Calculated properties

NbFeCa2O6 (space group P2_1/c, #14) was studied in DFT (r2SCAN), where its bulk elastic modulus equals 174 GPa.

Within DFT (r2SCAN), LiNa5B6O12 (space group C2, #5) is found to have a bulk elastic modulus of 161 GPa.

Within r2SCAN+U+rVV10, Fe2O(SO4)2·8H2O (space group P-1, #2) is found to have a bulk elastic modulus of 29 GPa.

Within DFT (PBEsol), Al2Ge2O7 (space group P1, #1) is found to have a bulk elastic modulus of 168 GPa.

Within DFT (r2SCAN), Cr2GeC MAX phase (space group P63/mmc) (no spin) is found to have a bulk elastic modulus of 218 GPa. Experimentally, Cr2GeC (P63/mmc) has a bulk modulus of 169 GPa (anvil cell compression).

Ta3Mn4K3O17 (space group P3m1, #156) was studied in DFT (r2SCAN), where its bulk elastic modulus equals 193 GPa.

Within DFT (PBEsol), Be3Cr3C (space group Fd-3m, #227) is found to have a bulk elastic modulus of 234 GPa.

Within DFT (r2SCAN), B2 RbF is found to have a bulk elastic modulus of 37 GPa. When RbF (rocksalt, Fm-3m) is measured, the bulk modulus is 26.68 GPa (298 K, isothermal, from compiled elastic constants).

Within DFT (PBEsol), Sc2BaO4 (space group Fd-3m, #227) is found to have a bulk elastic modulus of 130 GPa.

Within DFT (r2SCAN), Sn2Rh2FeTi2 (space group R3m, #160) is found to have a bulk elastic modulus of 130 GPa.

Within DFT (r2SCAN), Be4Cr2WB4 (space group I4/mmm, #139) is found to have a bulk elastic modulus of 204 GPa.

BeLi6I8 (space group Fm-3m, #225) was studied in DFT (r2SCAN), where its bulk elastic modulus equals 19 GPa.

Within DFT (r2SCAN), ZrN (space group P6_3/mmc, #194) is found to have a bulk elastic modulus of 259 GPa. Experiment gives ZrN (Fm-3m) a bulk modulus of 248 GPa.

Mo4HfC5 (space group R-3m, #166) was studied in DFT (PBEsol), where its bulk elastic modulus equals 345 GPa.

Within r2SCAN+rVV10, ReBrCl3 (space group Pbca, #61) is found to have a bulk elastic modulus of 16 GPa.

Within DFT (r2SCAN), Mn2FeS3 (space group P4/nmm) is found to have a bulk elastic modulus of 63 GPa.